Simulation summary

transition-state theory on rev-vdW-DF2//r2SCAN+rVV10 gives the reaction C2H5* + H2O → C2H6 + OH* at a full inhibitor layer of iodoethane (bound by EtI → C2H5* + I*; 2.7 per nm²) on Cu (111), bare (10 Pa gas pressure, 1.48 nm² cell) (remark: r2SCAN+rVV10 missed its lab check on layers' densities and losses) an Arrhenius activation energy of the reaction from the adsorbed state at 250 °C of 0.39 eV, a log10[k(250 °C)/s⁻¹] for the adsorbed precursor state reacting of 8.7, a decadic logarithm of the reverse reaction rate constant, k in s⁻¹, at 250 °C of -2.7, a −kB d ln k_des/d(1/T) of the gaseous product at 250 °C of 0.21 eV, a decadic logarithm of the rate constant for release of the gaseous product from the surface in s⁻¹ at 250 °C of 12.0 and a log10 of the reaction probability per impingement at T = 250 °C of -8.0.
transition-state theory on r2SCAN+rVV10 predicts that the reaction N-H* + Ru(EtCp)(dmpd) → N-Ru(EtCp)* + Hdmpd (Ru(EtCp)(dmpd) = (2,4-dimethylpentadienyl)(ethylcyclopentadienyl)ruthenium) on AlN(0001) with 3/4 ML NH2 and 1/4 ML NH3 on the top-layer Al atoms (10 Pa gas pressure, 1.00 nm² cell) (remark: this method missed its lab check on sticking probabilities; a higher saddle may lie on the way; crowded by its periodic images; the polar slab has an unscreened field) has an Arrhenius activation energy of the reaction from the adsorbed state at 250 °C of 2.74 eV, a log10 A (s⁻¹), reaction from the adsorbed state, 250 °C of 12.7, a log10[k(250 °C)/s⁻¹] for the adsorbed precursor state reacting of -13.7, a decadic logarithm of the reverse reaction rate constant, k in s⁻¹, at 250 °C of 7.7 and a log10 of the reaction probability per impingement at T = 250 °C of -24.7.
transition-state theory on rev-vdW-DF2//r2SCAN+rVV10 gives the reaction BuCHCH2 → C6H11* + H* (by C-H scission; BuCHCH2 = 1-hexene) on W (110), bare (10 Pa gas pressure, 1.13 nm² cell) (remark: this method missed its lab check on sticking probabilities) an Arrhenius activation energy of the reaction from the adsorbed state at 250 °C of 0.17 eV, a log10[k(250 °C)/s⁻¹] for the adsorbed precursor state reacting of 11.5, a decadic logarithm of the reverse reaction rate constant, k in s⁻¹, at 250 °C of 7.7 and a log10 of the reaction probability per impingement at T = 250 °C of 0.0.
transition-state theory on r2SCAN+rVV10 predicts that the reaction [C2H3O2]* + Mo(cht)(CO)3 → [C2H3O2]Mo(cht)(CO)2* + CO (Mo(cht)(CO)3 = tricarbonyl(cycloheptatriene)molybdenum) at a full inhibitor layer of acetic acid (bound by AcOH + OH* → C2H3O2* + H2O; 5.4 per nm²), less one molecule per cell, on amorphous Al2O3 surface with an OH density of 7.2 nm⁻² (10 Pa gas pressure, 1.11 nm² cell) (remark: not checked against measurements; from a constrained structure, not a true saddle; one patch of a glass that a learned potential made; the reference layer relaxed to a lower form; the slab has a lower form; with estimated vibrations) has an Arrhenius activation energy of the reaction from the adsorbed state at 250 °C of 1.74 eV, a log10 A (s⁻¹), reaction from the adsorbed state, 250 °C of 11.8, a log10[k(250 °C)/s⁻¹] for the adsorbed precursor state reacting of -5.0, a decadic logarithm of the reverse reaction rate constant, k in s⁻¹, at 250 °C of 6.6 and a log10 of the reaction probability per impingement at T = 250 °C of -15.6.
transition-state theory on rev-vdW-DF2//r2SCAN+rVV10 gives the reaction [C8H17S]* + Mo(CO)6 → [C8H17S]Mo(CO)5* + CO at a full inhibitor layer of 1-octanethiol (bound by OctSH → C8H17S* + ½ H2; 5.9 per nm²) on Mo (110), bare (10 Pa gas pressure, 1.54 nm² cell) (remark: not checked against measurements; a higher saddle may lie on the way; from a constrained structure, not a true saddle; the top may be a constrained point on the way into the layer; with estimated vibrations) an Arrhenius activation energy of the reaction from the adsorbed state at 250 °C of 3.39 eV, a log10[k(250 °C)/s⁻¹] for the adsorbed precursor state reacting of -23.6 and a log10 of the reaction probability per impingement at T = 250 °C of -38.2.
transition-state theory on rev-vdW-DF2//r2SCAN+rVV10 predicts that the reaction OH* + BuSH → SBu* + H2O (BuSH = butanethiol) on amorphous InGaZnO4 surface with an OH density of 6.9 nm⁻² (10 Pa gas pressure, 1.16 nm² cell) (remark: this method missed its lab check on sticking probabilities; one patch of a glass that a learned potential made; the slab has a lower form) has an Arrhenius activation energy of the reaction from the adsorbed state at 250 °C of 0.23 eV, a log10[k(250 °C)/s⁻¹] for the adsorbed precursor state reacting of 10.4 and a log10 of the reaction probability per impingement at T = 250 °C of -1.2.
transition-state theory on optB88-vdW//r2SCAN+rVV10 gives the reaction O-H* + Ru(cymene)(chd) → O-Ru(cymene)(chd·H)* (Ru(cymene)(chd) = (1,3-cyclohexadiene)(p-cymene)ruthenium) at a full inhibitor layer of acetic acid (bound by AcOH + OH* → C2H3O2* + H2O; 3.4 per nm²), less one molecule per cell, on amorphous SiO2 surface with an OH density of 4.1 nm⁻² (10 Pa gas pressure, 1.45 nm² cell) (remark: not checked against measurements; an unconfirmed saddle; one patch of a glass that a learned potential made; the slab has a lower form; with estimated vibrations) an Arrhenius activation energy of the reaction from the adsorbed state at 250 °C of 0.53 eV, a log10[k(250 °C)/s⁻¹] for the adsorbed precursor state reacting of 7.4 and a log10 of the gross forward rate per site in s⁻¹ at 250 °C, not corrected for the reverse reaction of 2.1.
transition-state theory on r2SCAN+rVV10 gives the reaction Ru(EtCp)(NC4H4) → C11H12NRu* + H* (by C-H scission; Ru(EtCp)(NC4H4) = (ethylcyclopentadienyl)(pyrrolyl)ruthenium) at a full inhibitor layer of bis(dimethylamino)dimethylsilane (bound by SiMe2(NMe2)2 → SiC6H17N2* + ½ H2; 1.9 per nm²) on bare Ru(0001) (1.57 nm² cell, gas at 10 Pa) (remark: not checked against measurements; an unconfirmed saddle; with estimated vibrations) an Arrhenius activation energy of the reaction from the adsorbed state at 250 °C of 1.09 eV, a log10 A (s⁻¹), reaction from the adsorbed state, 250 °C of 12.6, a log10[k(250 °C)/s⁻¹] for the adsorbed precursor state reacting of 2.1, a decadic logarithm of the reverse reaction rate constant, k in s⁻¹, at 250 °C of 7.4 and a log10 of the reaction probability per impingement at T = 250 °C of -9.6.
transition-state theory on rev-vdW-DF2//r2SCAN+rVV10 gives the reaction O-H* + Hf(NMe2)4 → O-Hf(NMe2)3* + HNMe2 (Hf(NMe2)4 = tetrakis(dimethylamido)hafnium) on hydroxylated monoclinic HfO2(-111), with 2.3 terminal OH and 2.3 bridging OH per nm² (1.31 nm² cell, gas at 10 Pa) (remark: this method missed its lab check on sticking probabilities) an Arrhenius activation energy of the reaction from the adsorbed state at 250 °C of 0.22 eV, a log10[k(250 °C)/s⁻¹] for the adsorbed precursor state reacting of 10.6, a decadic logarithm of the reverse reaction rate constant, k in s⁻¹, at 250 °C of 10.8 and a log10 of the reaction probability per impingement at T = 250 °C of 0.0.
transition-state theory on r2SCAN+rVV10 predicts that the reaction Mo(CO)6 → Mo(CO)5* + CO* (with further changes of bonds) on bare C54-TiSi2(001) (1.57 nm² cell, gas at 10 Pa) (remark: this method missed its lab check on sticking probabilities; includes a rearrangement of the surface; other bonds change too; the adsorbed molecule has a nearly broken bond; the slab has a lower form) has an Arrhenius activation energy of the reaction from the adsorbed state at 250 °C of 0.45 eV, a log10 A (s⁻¹), reaction from the adsorbed state, 250 °C of 13.3, a log10[k(250 °C)/s⁻¹] for the adsorbed precursor state reacting of 9.0 and a log10 of the gross forward rate per site in s⁻¹ at 250 °C, not corrected for the reverse reaction of 4.2.
transition-state theory on r2SCAN+rVV10 gives the reaction [C5H9O2]* + Ru(EtCp)2 → EtCp* + [C5H9O2]Ru(EtCp)* (Ru(EtCp)2 = bis(ethylcyclopentadienyl)ruthenium) at a full inhibitor layer of pivalic acid (bound by tBuCOOH → C5H9O2* + ½ H2; 3.9 per nm²), less one molecule per cell, on pristine (100) surface of TiN (10 Pa gas pressure, 1.78 nm² cell) (remark: not checked against measurements; a lower path may exist; a structure isn't fully relaxed; from a constrained structure, not a true saddle; its electronic state is in doubt; with estimated vibrations) an Arrhenius activation energy of the reaction from the adsorbed state at 250 °C of 7.19 eV, a log10 A (s⁻¹), reaction from the adsorbed state, 250 °C of 13.5 and a log10[k(250 °C)/s⁻¹] for the adsorbed precursor state reacting of -55.8.
transition-state theory on optB88-vdW//r2SCAN+rVV10 predicts that the reaction O-H* + MoOCl4 → O-MoOCl3* + HCl on hydroxylated m-ZrO2(-111) surface (4.5 bridging OH/nm²) (10 Pa gas pressure, 1.33 nm² cell) (remark: r2SCAN+rVV10 missed its lab check on sticking probabilities; a lower path may exist; includes a rearrangement of the surface) has an Arrhenius activation energy of the reaction from the adsorbed state at 250 °C of 0.35 eV and a log10[k(250 °C)/s⁻¹] for the adsorbed precursor state reacting of 9.5.
transition-state theory on r2SCAN+rVV10 gives the reaction N-H* + Hf(NMe2)4 → N-Hf(NMe2)3* + HNMe2 (Hf(NMe2)4 = tetrakis(dimethylamido)hafnium) at a full inhibitor layer of benzotriazole (bound by benzotriazole + NH2* → C6H4N3* + NH3; 3.4 per nm²), less one molecule per cell, on amorphous Si3N4 film surface with NH2 and NH site densities of 4.3 and 4.3 nm⁻², respectively (10 Pa gas pressure, 1.16 nm² cell) (remark: not checked against measurements; its edge-sharing tetrahedra may be unusually reactive; one patch of a glass that a learned potential made; the slab has a lower form; with estimated vibrations) an Arrhenius activation energy of the reaction from the adsorbed state at 250 °C of 1.49 eV, a log10 A (s⁻¹), reaction from the adsorbed state, 250 °C of 8.5, a log10[k(250 °C)/s⁻¹] for the adsorbed precursor state reacting of -5.9, a decadic logarithm of the reverse reaction rate constant, k in s⁻¹, at 250 °C of 11.7 and a log10 of the reaction probability per impingement at T = 250 °C of -16.0.